Simulation summary

strontium calcium zinc silicide (SrCaZn<sub>2</sub>Si<sub>2</sub>) in P-3m1, (11-20) slab, 8.4-Å-thick slab by DFT-PBEsol => electron affinity 2.8 eV
InGa<sub>2</sub>As<sub>2</sub>Sb(010) slab in Cm, 4.2-Å-thick slab by WC => electron affinity 3.6 eV
Na<sub>3</sub>Ba<sub>3</sub>AsSb<sub>2</sub>, (10-10) surface slab, ~7 Å thick, indexed on the ordered crystal's axes, outermost Ba replaced by Ca by DFT-PBEsol => electron affinity 3.4 eV
lanthanum gold zinc arsenide (LaAuZnAs<sub>2</sub>) in P3m1, (11-20) slab, 4.3-Å-thick slab by hybrid DFT (HSE06) => electron affinity 2.7 eV
MgBiS<sub>2</sub>Br(100) slab in C2/m, 12.6-Å-thick slab by HISS => electron affinity 3.8 eV
ceria (CeO2) in Fm-3m, (110) surface, 9.5 Å film by DFT (r2SCAN) => electron affinity 3.2 eV; vs experiment: CeO2 (Fm-3m): electron affinity = 4 eV (from conduction band minimum versus vacuum)
ZrSnSSe<sub>3</sub> in Pmn2<sub>1</sub>, atomically thin sheet, 2-layer by TASK (remark: doubtful) => electron affinity 5.9 eV
scandium hafnium tantalum oxide (ScHfTaO<sub>6</sub>) in P4<sub>2</sub>nm, (100) slab, 7.2-Å-thick slab by hybrid DFT (HSE06) => electron affinity 3.7 eV
cesium aluminum selenide (CsAlSe<sub>2</sub>) in Ama2, (110) slab, 13.8-Å-thick slab by DFT (r2SCAN) => electron affinity 2.3 eV
BaCdO2 in Pnma, (001) surface, 17.9 Å film by DFT (r2SCAN) => electron affinity 3.7 eV
SrS<sub>2</sub>O<sub>6</sub> in R3, atomically thin sheet, 2-layer by DFT-PBEsol => electron affinity 2.4 eV
CsOsNO<sub>3</sub>(010) slab in Pnma, 10.9-Å-thick slab by MGGAC => electron affinity 4.0 eV
barium magnesium bismuth hydride (BaMgBiH) in P4/nmm, (100) slab, 9.4-Å-thick slab by r2SCAN+D3(BJ) => electron affinity 2.1 eV
ordered Mg<sub>0.4</sub>Cd<sub>0.6</sub>Te(100) slab in C2, 5.1-Å-thick slab by DFT-PBEsol => electron affinity 4.0 eV
Ho<sub>2</sub>CF<sub>2</sub>, (11-20) surface slab, ~7 Å thick by DFT-PBEsol => electron affinity 2.7 eV
ordered WS<sub>1.5</sub>Te<sub>0.5</sub> in C2/m, atomically thin sheet, 1 monolayer by DFT (LDA) (remark: doubtful) => electron affinity 4.5 eV
lanthanum vanadium oxide (LaVO<sub>4</sub>) in I4<sub>1</sub>/a, (001) slab, 14.8-Å-thick slab by HISS+SOC => electron affinity 3.1 eV
cesium copper selenide (CsCuSe) in Cmcm, (100) slab, 8.2-Å-thick slab by r2SCAN+rVV10+SOC => electron affinity 2.3 eV
bismuth telluride (Bi<sub>2</sub>Te<sub>3</sub>), neutral vacancy on the bismuth sublattice (5-fold site) in a sheet, 30 atoms/cell by DFT (r2SCAN) => electron affinity 4.1 eV
strontium tin sulfide (SrSnS<sub>2</sub>) in P2<sub>1</sub>/m, (100) slab, 8.4-Å-thick slab by optB86b-vdW => electron affinity 3.3 eV
Pb2CdO2I2 in C2/m, sheet, 2 layers by r2SCAN+rVV10 => electron affinity 3.1 eV
potassium sodium palladium selenide (KNaPdSe<sub>2</sub>) in Cmc2<sub>1</sub>, (110) slab, 7.1-Å-thick slab by hybrid DFT (HSE06) => electron affinity 2.9 eV
RbSrCl3 (100) in Pnma, 7.9 Å thick by rev-vdW-DF2 => electron affinity 2.6 eV
zinc oxide (ZnO) in Pbca, (001) slab, 8.4-Å-thick slab by r2SCAN+D4 => electron affinity 4.5 eV; vs experiment: ZnO (P63mc): electron affinity = 4.2 eV (approximate value)
ordered GaTe<sub>0.5</sub>Se<sub>0.5</sub> in C2/m, atomically thin sheet, 3-layer by DFT (LDA) => electron affinity 4.5 eV
palladium chloride (PdCl<sub>2</sub>), neutral vacancy on the chlorine sublattice in a sheet, 36 atoms/cell by r2SCAN+rVV10 => electron affinity 5.6 eV
In<sub>4</sub>GaAs<sub>3</sub>Sb<sub>2</sub>(010) slab in Cm, 4.4-Å-thick slab by N12-SX => electron affinity 3.2 eV
indium rhodium bromide (InRhBr<sub>6</sub>) in C2, atomically thin sheet, 1 monolayer by r2SCAN+D3(BJ) => electron affinity 4.7 eV
AgHgSI in P212121, (010) surface, 11.3 Å film by hybrid DFT (HSE06) => electron affinity 3.8 eV
Cd<sub>2</sub>OSe(100) slab in Cmc2<sub>1</sub>, 9.3-Å-thick slab by DFT (LDA) => electron affinity 4.9 eV
HgGaTeI, atomically thin sheet by HLE16 (remark: doubtful) => electron affinity 5.0 eV
ordered SrSe<sub>0.8</sub>Te<sub>0.2</sub>(100) slab in I4/m, 9.9-Å-thick slab by PBEsol+D3(BJ) => electron affinity 1.9 eV